crystal; space group; case; functional; remark; result
monoclinic HfO2; P21/c; C on O's site next to interstitial H, charge 0, spin 1/2, on the O site with 3 Hf at a mean 2.08 Å, about C1 symmetry, nucleus: O with 4 Hf at 2.15 to 2.26 Å, 2.86 Å from the atom with the most spin; DD-PBE0 on HSE06 geometries; this charge is never the stable one; "isotropic hyperfine parameter a for ¹⁷O -13.5 MHz; b(¹⁷O) in A∥ = a + 2b -4.60 MHz; e²qQ/h for ¹⁷O -0.66 MHz; Voronoi spin population of the atom 0.033 electrons"
amorphous 1:1:4 indium-gallium-zinc oxide; -; "Zn atom (bonded to 4 O; 3.17 Å from the defect) at an O vacancy holding one H (charge -1; as H on metal; the missing O was bonded to 4 Zn; nearest metals Zn at 1.1 Å, Zn at 1.6 Å, Zn at 2.2 Å, Zn at 3.2 Å and Zn at 3.3 Å)"; DFT (r2SCAN); "such values missed their lab check; a learned potential made the glass; metals trap two of the electrons, and in HSE06 such forms are almost never as stable as charge +1; includes a lasting rearrangement of the glass"; "nuclear quadrupole coupling constant C_Q of ⁶⁷Zn 35.5 MHz; quadrupole asymmetry parameter η 0.48"
methylated amorphous SiO2 (a model of SiOCH), with 2.8 Si-CH3 and 1.4 OH per nm²; -; reaction OH* + EtOH → OEt* + H2O (EtOH = ethanol), 1.45 nm² cell; rev-vdW-DF2//r2SCAN+rVV10; "not checked against measurements; one patch of a glass that a learned potential made; the slab may have a lower form"; "final-state energy with products adsorbed, relative to reactants at infinite separation -0.48 eV; reaction energy between isolated reactants and isolated products -0.18 eV; energy cost of desorbing the volatile by-product 0.30 eV"
gas-phase oxidative addition Ru(C2H5)Cp(CO) + HCl → RuH(C2H5)CpCl(CO); -; -; ωB97X-D3(BJ); -; "Hirshfeld atomic charge on ruthenium in reactant 1 0.29 e; length of the reacting Cl–H bond in the second reactant 1.28 Å; second-reactant Mayer bond order for the Cl–H bond that undergoes reaction 0.99; chlorine partial charge in reactant 2 (Hirshfeld scheme) -0.13 e"
a 5-atom Ta cluster on bare TaC(100); -; lowest form found, unreacted with the surface; RPBE; "the same calculation in r2SCAN+rVV10 missed its lab check; rests on an intact structure that is metastable against reacting with the surface"; fragmentation energy, N → 3 + 2 atoms, both fragments adsorbed 2.73 eV
Al(CH3)3* on Al-precovered Ru(0001), 13.8 Al nm⁻²; -; 1.02 nm² surface supercell; optB88-vdW//rev-vdW-DF2; "the same calculation in rev-vdW-DF2 missed its lab check on clean surfaces; an adsorbed state may be short-lived; it binds differently on the clean surface"; change in adsorbate binding energy from the clean surface (positive = weakened, negative = strengthened) 1.09 eV
adsorbed Cl atom on the Cu(111) surface; -; Cl at its most stable site, 2.0 atoms/nm²; rev-vdW-DF2; -; "max. host atom displacement 0.07 Å; host-lattice strain energy 0.06 eV"
HfRhGe; P-62m; r2SCAN structure; DFT (r2SCAN); -; "ρ₀λ product along a (constant mean free path approximation) 24.4 ×10⁻¹⁶ Ω m²; ρ₀λ product along c (constant mean free path approximation) 13.4 ×10⁻¹⁶ Ω m²; ρ×λ figure of merit (constant mean free path, from the isotropic average of the conductivity tensor) 19.2 ×10⁻¹⁶ Ω m²"